Computed values

clean Si(111)-2×2 with adatoms, reaction SbCl3(g) → SbCl2* + Cl* (dissociative adsorption; SbCl2 goes to the Si rest atom and Cl to the Si adatom) at an adatom and the nearest rest atom (bare Si and bare Si), 1.54 nm² cell by HSE06-D3(BJ)//r²SCAN+rVV10 (remark: r2SCAN+rVV10 missed its lab check on barriers) -> activation energy from the adsorbed state -0.08 eV, transition-state energy relative to the separated reactants -1.11 eV, overall kinetic barrier (largest cumulative energy climb between any state and a later one) 0.00 eV
α-cristobalite SiO2(101) surface with 4.9 single silanols/nm², etch step (*O)3SiF + HF(g) + H2O(g) → (*O)2SiF2 + *OH + H2O(g) (HF breaking the Si-O back bond, with H2O as the proton's relay; biaxially strained by +2%), A_cell = 1.70 nm² by rev-vdW-DF2//r²SCAN+rVV10 (remark: r2SCAN+rVV10 missed its lab check on barriers; a higher saddle may lie on the way; a lower path may exist) -> activation energy from the adsorbed state 1.16 eV, transition-state energy relative to the separated reactants -0.09 eV, reverse activation barrier with respect to the adsorbed final state 0.45 eV
Si0.5Ge0.5(100) fully covered by OH–Si–Ge–H dimers, with the adsorbates on alternating sides of the row, etch step (*Ge)2(*GeH)Si(OH) + HF(g) → (*Ge)2SiF(OH) + *GeH2 (HF breaking the Si-Ge dimer bond), at the Si atom initially bonded to one O (1.66 Å) and three Ge (2.39, 2.39, 2.46 Å), 2.46 Å bond cleaved, 1.22 nm² surface cell by RPBE//r²SCAN+rVV10 (remark: r2SCAN+rVV10 missed its lab check on barriers; one random arrangement of the alloy) -> activation energy from the adsorbed state 1.63 eV, transition-state energy relative to the separated reactants 1.27 eV, backward barrier 2.10 eV
uncovered (10-10) surface of beta-phase Si3N4, etch step HBr(g) → Br (on 1 Si) + H (on 1 N) (HBr splitting its H-Br bond, starting over Si and N), A_cell = 1.32 nm² by HSE06-D3(BJ)//r²SCAN+rVV10 (remark: not checked against measurements) -> activation energy from the adsorbed state 0.28 eV, transition-state energy relative to the separated reactants -0.50 eV, backward barrier 1.67 eV
Ge(110), with one F on each top Ge atom, etch step (*Ge)(*GeF)2GeF + HF(g) → (*GeF)2GeF2 + *GeH (HF breaking the Ge-Ge back bond), 1.36 nm² cell by HSE06-D3(BJ)//r²SCAN+rVV10 (remark: r2SCAN+rVV10 missed its lab check on barriers) -> activation energy from the adsorbed state 1.48 eV, transition-state energy relative to the separated reactants 1.20 eV, backward barrier 0.95 eV, Ea,overall (largest value of later-state energy minus earlier-state energy) 1.48 eV
amorphous Nb2O5, reaction Nb-O + H2 → Nb-H + H-O of one molecule with one Nb-O bond, at one 3.99 Å bond picked for a low transition state, with the attacked Nb bonded to 6 O, and the leaving O to 2 Nb at angles of 55° and 167° to the bond by r²SCAN on r²SCAN+rVV10 geometries (remark: barely checked against measurements; a learned potential made the glass; other bonds change too; probably about 0.2 eV too low, to judge by coupled cluster on molecules; the search is unsure in glasses with a metal; reducing the cations instead may be far more favourable; the attacked bond doesn't fully break) -> activation barrier ΔE‡ referenced to the molecule's most stable precursor state at the bond 0.68 eV
otherwise H-covered 3C-SiC(001)-2×1, reaction BH2* → BH* + H* (decomposition of an adsorbed fragment; the group's H moves to a surface Si atom that is bonded to its site) at the two atoms of one dimer (Si-BH2 and bare Si), 1.52 nm² cell by HSE06-D3(BJ)//r²SCAN+rVV10 (remark: r2SCAN+rVV10 missed its lab check on barriers; other bonds change too; the surface rearranged as it relaxed) -> Ea 1.03 eV, reverse activation barrier Ea(rev) 1.12 eV
amorphous SrTiO3, reaction Sr-O + NH3 → Sr-NH2 + H-O of one molecule with one Sr-O bond, at the bond with the lowest transition state found by rev-vdW-DF2 on r²SCAN+rVV10 geometries (remark: barely checked against measurements; a learned potential made the glass; probably about 0.2 eV too low, to judge by coupled cluster on molecules; the search is unsure in glasses with a metal; the attacked bond doesn't fully break) -> activation barrier ΔE‡ referenced to the molecule's most stable precursor state at the bond 0.54 eV
amorphous Ta2O5 slab terminated with OH at an areal density of 4.7 nm⁻², etch step *Ta + *OH + HF(g) + NH3(g) → *Ta-F + H2O(g) + NH3(g) (HF turning OH into H2O, with NH3 as the proton's relay), at a site with one Ta that starts bonded to O at 1.88, O at 1.89, O at 1.90, O at 1.91 and O at 2.05 Å, 1.27 nm² cell by HSE06-D3(BJ)//r²SCAN+rVV10 (remark: not checked against measurements; a higher saddle may lie on the way; one patch of a glass that a learned potential made; the saddle covers only a later part of the step; the surface is metastable, as it has a lower form) -> activation energy relative to the start of the reaction path 0.04 eV, transition-state energy relative to the separated reactants -1.74 eV
hydroxylated rutile SnO2(110) with 4.7 on-top OH and 4.7 bridging OH per square nanometre, reaction O-H* + SnCl2 → O-SnCl* + HCl (first ligand exchange), in-plane supercell area 1.29 nm² by RPBE//r²SCAN+rVV10 (remark: r2SCAN+rVV10 missed its lab check on barriers; a lower path may exist; other bonds change too; sensitive to the slab's thickness) -> activation energy from the adsorbed state 0.97 eV, overall energy barrier including desorption (largest rise from any state to a later one) 0.97 eV
amorphous HfSiO4, reaction Si-O + CH3OH → Si-OCH3 + H-O of one molecule with one Si-O bond, at the bond with the lowest transition state found by rev-vdW-DF2 on r²SCAN+rVV10 geometries (remark: barely checked against measurements; a learned potential made the glass; probably about 0.2 eV too low, to judge by coupled cluster on molecules; the search is unsure in glasses with a metal; the molecule may have easier ways to react; the attacked bond doesn't fully break; includes the molecule's move from another atom, where it may react more easily) -> activation barrier ΔE‡ referenced to the molecule's most stable precursor state at the bond 1.33 eV
amorphous Al2O3 (7.2 F nm⁻²), ligand transfer F* + Zn(CH3)2 → CH3* + ZnF(CH3), which hands CH3 to a top Al atom (originally bonded to 2 O and 2 F), 1.11 nm² slab cell by RPBE//r²SCAN+rVV10 (remark: r2SCAN+rVV10 missed its lab check on barriers; one patch of a glass that a learned potential made; the surface is metastable, as it has a lower form) -> activation energy from the adsorbed state 0.48 eV, transition-state energy relative to the separated reactants 0.71 eV, reverse barrier height referenced to the adsorbed products 0.77 eV
Si40O40N18C10H14 model of amorphous SiOCN with 11 at.% hydrogen, reaction Si-N + HBr → Si-Br + H-N of one molecule with one Si-N bond, at the bond with the lowest TS energy found by r²SCAN+rVV10 (remark: barely checked against measurements; the glass is a bond-switching model; probably about 0.2 eV too low, to judge by coupled cluster on molecules; the attacked bond doesn't fully break) -> activation barrier ΔE‡ referenced to the molecule's most stable precursor state at the bond 0.52 eV
adsorbate-free Pt(111), reaction BH3 → BH2* + H* (dissociative adsorption), in-plane supercell area 1.07 nm² by r²SCAN+rVV10 (remark: this method missed its lab check on barriers; no saddle was found; the barrier from the intact adsorbed state is unknown) -> activation energy from the start of the reaction path 0.00 eV
otherwise pristine InAs(001)-(2×4)β2, reaction C2H5* + H* → C2H6(g) (recombinative desorption) at a threefold atom at the trench's edge and the dimer atom that it bears (In-C2H5 and As-H), in-plane supercell area 2.96 nm² by rev-vdW-DF2//r²SCAN+rVV10 (remark: r2SCAN+rVV10 missed its lab check on barriers; a higher saddle may lie on the way) -> Ea 1.49 eV, Eb,rev referenced to the adsorbed products 2.18 eV
otherwise adsorbate-free Ge(001)-(2×1), reaction CH3* + H* → CH4(g) (recombinative desorption) at the two atoms of one dimer (Ge-CH3 and Sn-H), in-plane supercell area 2.56 nm² by HSE06-D3(BJ)//r²SCAN+rVV10 (remark: r2SCAN+rVV10 missed its lab check on barriers; the surface rearranged as it relaxed) -> Ea 1.84 eV, Eb,rev referenced to the adsorbed products 1.58 eV
surface-fluorinated β-Ga2O3(010), 11.6 F nm⁻², ligand transfer F* + TiBr4 → Br* + TiFBr3, which hands Br to a top Ga atom (originally bonded to 3 F and 2 O), 1.37 nm² slab cell by ωB97M-V//r²SCAN+rVV10 (remark: r2SCAN+rVV10 missed its lab check on barriers; a higher saddle may lie on the way; the surface is metastable, as it has a lower form) -> activation energy from the adsorbed state 0.57 eV, transition-state energy relative to the separated reactants -0.95 eV, reverse barrier height referenced to the adsorbed products 0.41 eV
clean wurtzite ZnO(10-10) surface, reaction AlMe2* → AlMe* + Me* (further dissociation; following AlMe3 → AlMe2* + Me*; the grafted Al is bonded to two O and one Zn of the surface), in-plane supercell area 1.34 nm² by r²SCAN+rVV10 (remark: not checked against measurements) -> Ea 0.59 eV, reverse activation barrier Ea(rev) 0.67 eV
(110) face of In0.5Ga0.5As with no preadsorbed species, etch step CH2F2(g) → CH2F (on 1 As) + F (on 1 Ga) (CH2F2 breaking its C-F bond), A_cell = 1.46 nm² by r²SCAN+rVV10 (remark: not checked against measurements; the alloy is an ordered stand-in) -> activation energy from the adsorbed state 0.82 eV, transition-state energy relative to the separated reactants 0.41 eV, backward barrier 1.40 eV, Ea,overall (largest value of later-state energy minus earlier-state energy) 0.82 eV
ScF3(100) at its fivefold site, ligand transfer F* + AlCl(CH3)2 → Cl* + AlF(CH3)2, which hands Cl to a top Sc atom (originally bonded to 5 F; already with 2 Cl in place of as many F), 1.62 nm² cell by ωB97M-V//r²SCAN+rVV10 (remark: r2SCAN+rVV10 missed its lab check on barriers; a lower path may exist; other bonds change too; the barrier may be largely the molecule's release from another site) -> activation energy from the adsorbed state 1.65 eV, transition-state energy relative to the separated reactants -0.72 eV, reverse barrier height referenced to the adsorbed products 0.84 eV, overall barrier including desorption (largest rise from any state to a later one) 2.06 eV
(01-12)-oriented InF3 surface, ligand transfer F* + Si(CH3)3(NMe2) → NMe2* + SiF(CH3)3, which hands NMe2 to a top In atom (originally bonded to 6 F), 1.17 nm² slab cell by r²SCAN+rVV10 (remark: this method missed its lab check on barriers; a lower path may exist) -> activation energy from the adsorbed state 0.88 eV, transition-state energy relative to the separated reactants -0.25 eV, reverse barrier height referenced to the adsorbed products 0.47 eV
(100)-oriented MgO with a clean surface, ligand transfer O* + BF3 → O-BF2* + F*, which hands F to a top Mg atom (originally bonded to 5 O), 1.41 nm² slab cell by ωB97M-V//r²SCAN+rVV10 (remark: not checked against measurements; a lower path may exist; the saddle may be that of another motion) -> activation energy from the adsorbed state 2.27 eV, transition-state energy relative to the separated reactants 0.02 eV, barrier height for the reverse reaction 0.03 eV
hydroxylated bixbyite Y2O3(111) (3.1 bridging OH nm⁻²), reaction O-H* + AlMe3 → O-AlMe2* + CH4 (first ligand exchange), in-plane supercell area 1.94 nm² by ωB97M-V//r²SCAN+rVV10 (remark: r2SCAN+rVV10 missed its lab check on barriers; a lower path may exist) -> activation energy from the adsorbed state 1.61 eV, transition-state energy relative to the separated reactants -1.18 eV, Eb,rev referenced to the adsorbed products 0.96 eV
hydroxylated m-HfO2(001) surface with 7.6 nm⁻² of bridging OH, reaction O-H* + O-ZnEt* → (O)2Zn* + C2H6 (later ligand exchange; following O-H* + ZnEt2 → O-ZnEt* + C2H6; the grafted Zn is bonded to two O and one OH of the surface), A_cell = 1.06 nm² by HSE06-D3(BJ)//r²SCAN+rVV10 (remark: r2SCAN+rVV10 missed its lab check on barriers) -> Ea 1.77 eV